Task: estimate the r²SCAN+rVV10 result for the etch step *Sr + *OH + HF(g) → *Sr-F + H2O(g) (HF turning OH into H2O, with its F going to Sr) on hydroxylated tetragonal SrTiO3(001), SrO-ended, with 3.3 OH that bridge two Sr and 3.3 lattice OH per nm² (in-plane supercell area: 1.21 nm2) (remark: not checked against measurements; no saddle was found; the surface is metastable, as it has a lower form).
Answer: activation barrier (from the start of the path) 0.00 eV

Q: What does LC-ωPBE-D3(BJ)/SMD//B3LYP-D4 give for Si-O scission by HF(aq) + H3O⁺(aq) in Si(OH)3-OZr(OH)3 (Zr silicate cluster) (associative reaction path, 1 M etchant as a preformed complex, 3 added explicit waters) (remark: this method missed its lab check; the metal has fewer neighbors than in many solids, so may react far more easily than its film; the metal may hold too few waters; forms with a further bridge, which can be much lower, were left out)?
A: The Gibbs energy barrier at 25 °C (largest rise from the reactants or any minimum reached first) is 48.2 kJ/mol and the log10 of the Eyring rate per bond in s⁻¹ (25 °C, 1 mol/L of preassociated etchant) is 4.3.

Task: estimate the rev-vdW-DF2 result for WOF3 (P2_12_12_1) (remark: not checked against measurements; open d shells are described poorly without a U).
Answer: harmonic free energy of formation at 200 °C (from solid W and O2 gas at 1 bar and F2 gas at 1 bar) -2.192 eV/atom, harmonic free energy of formation at 300 °C (from solid W and O2 gas at 1 bar and F2 gas at 1 bar) -2.127 eV/atom and harmonic free energy of formation at 400 °C (from solid W and O2 gas at 1 bar and F2 gas at 1 bar) -2.062 eV/atom

Q: What does PBE0-D3(BJ)/SMD//B3LYP-D4 give for Si–C bond cleavage by aqueous F⁻ in the low-k organosilicate cluster model Si(OH)F2-CH3 (extra explicit waters: 3, etchant: 1 M, mechanism: associative) (remark: this method missed its lab check; the change with temperature is unreliable)?
A: The log10 of the Eyring rate per bond in s⁻¹ (80 °C, 1 mol/L of etchant) is -11.6.

Q: What does r²SCAN-D4//PBE0-D3(BJ) give for the gas-phase reaction Cr(vtms)(CO)5 → Cr(CO)5 + SiMe3(vinyl) (vtms: vinyltrimethylsilane) (remark: this method missed its lab check)?
A: The bond dissociation enthalpy at 298 K is 121.4 kJ/mol.

Task: estimate the r²SCAN+rVV10 result for La_Zr–V_O pair at the 180° (010) DW in polar o-phase ZrO2 (Pca2_1) (tetragonal mode flipped at the wall with zero polar-layer shift (local Pbca stacking), total defect charge +1, sites (0, 0, 0) and (0.25, -0.25, 0.25) of the nonpolar prototype cell, 3-fold O site, areal pair density 1/(54 Å²)).
Answer: shortest bond of La (at its best place at the wall) 2.21 Å, Bader charge of La (at its best place at the wall) 2.12 e, shortest bond of La (in its preferred domain) 2.21 Å and Bader charge of La (in its preferred domain) 2.12 e

Q: What does HSE06 on r²SCAN geometries give for an In atom (bonded to 5 O; 2.98 Å from the defect) at interstitial H (charge +1; as a hydroxyl; nearest metals In at 2.5 Å, In at 2.7 Å, Zn at 2.8 Å, In at 2.9 Å and In at 3.0 Å) in a-In–Ga–Zn–O with cation ratio In:Ga:Zn = 5:1:3 (remark: such values missed their lab check, which had only other elements; a learned potential made the glass)?
A: The quadrupole coupling C_Q of ¹¹⁵In is -158 MHz.

Q: What does harmonic transition-state theory on r²SCAN+rVV10//rev-vdW-DF2 give for the decomposition of adsorbed SiH2N(C(CH3)(NCH3))(CH3) to adsorbed SiHN(C(CH3)(NCH3))(CH3) and adsorbed H over Ru(0001) (remark: the same calculation in rev-vdW-DF2 missed its lab check on barriers)?
A: The log10 of the backward rate constant in s⁻¹ (300 °C, per site at unit coverages) is 11.7.

Q: What does r²SCAN+rVV10 give for pseudomorphic Ru on Os(0001)?
A: The biaxial misfit strain (positive if stretched) (against its own hcp (0001)) is 1.3 %.

Q: What does ωB97M-V//ωB97X-D3(BJ) give for the gas-phase ion-pair formation e⁻ + ReO3(OH) → ReO2(OH)⁺ + O⁻ + e⁻ (remark: not checked against measurements)?
A: The thermochemical threshold energy at 0 K is 13.74 eV.

Q: What does r²SCAN+rVV10 give for Si(OEt)4 adsorbed on α-cristobalite SiO2(101) with 4.9 Si-CH3 per nm² (coverage 0.61 per nm², intact) (remark: not checked against measurements)?
A: The adsorption energy (negative if bound) is -0.60 eV.

Task: estimate the RPBE result for V_Ru-V_Al divacancy in Ru2Al3 (I4/mmm) (remark: the same calculation in r2SCAN missed its lab check on diffusion in compounds; uses lower magnetic states in which it wasn't relaxed).
Answer: migration barrier (in the basal plane) 1.52 eV, activation energy of diffusion, formation plus migration (in the basal plane, stoichiometric crystal at 300 °C) 4.74 eV and migration barrier counted from the lowest metastable state on its path (in the basal plane) 1.32 eV